First-principles data

Task: estimate the r2SCAN result for NdOsSi3 (No. 107).
Answer: mean vibrational wavenumber of the Nd sublattice 111 cm^-1, mean vibrational wavenumber of the Os sublattice 151 cm^-1 and mean vibrational wavenumber of the Si sublattice 273 cm^-1

Q: What does r2SCAN+U give for MnGa2O4 (Fd-3m)?
A: The mean vibrational wavenumber of the Mn sublattice is 214 cm^-1, the mean vibrational wavenumber of the Ga sublattice is 234 cm^-1 and the mean vibrational wavenumber of the O sublattice is 463 cm^-1.

Q: What does r2SCAN give for Ac2Zr2O7 (No. 227)?
A: The mean vibrational wavenumber of the Ac sublattice is 101 cm^-1, the mean vibrational wavenumber of the Zr sublattice is 214 cm^-1 and the mean vibrational wavenumber of the O sublattice is 381 cm^-1.

Task: estimate the r2SCAN+U result for ZnNi4O8 (R-3m).
Answer: mean vibrational wavenumber of the Zn sublattice 162 cm^-1, mean vibrational wavenumber of the Ni sublattice 340 cm^-1 and mean vibrational wavenumber of the O sublattice 500 cm^-1